DFT results

Ni2Ga [#10] was studied in r²SCAN, where its density equals 9.10 g/cm³, its energy above competing phases equals 64 meV/atom, its cohesive energy equals 4.32 eV/atom and its states at Fermi level equals 0.63 per eV per atom. Within r²SCAN+rVV10, Ba2Ca(O2)3 [C2/m] is found to have a density of 5.12 g/cm³, an energy above competing phases of 55 meV/atom and a cohesive energy of 4.77 eV/atom. LuAlO3 [#161] was studied in r²SCAN, where its electronic permittivity by r2SCAN equals 3.90. the (01-13) CdI surface [#164] was studied in r²SCAN+D4, where its surface energy equals 0.16 J/m². Within r²SCAN+rVV10, YBiO4 [#13] is found to have a theoretical band gap of 1.19 eV. Within HSE06 defect energies in mass action, WS2 grown at 800 °C (anion share 0.8) with Nb at a doping level of 10^20.7 cm⁻³ (remark: an upper limit) is found to have a log10 of the compensating charge per cm³ of 12. LaNiBC [P4/nmm] was studied in r²SCAN, where its density equals 6.60 g/cm³, its energy above competing phases equals 61 meV/atom, its cohesive energy equals 5.99 eV/atom and its states at Fermi level equals 0.24 per eV per atom. K2SiS3 [C2/m] was studied in r²SCAN, where its net magnetic moment equals 0.00 μB per atom.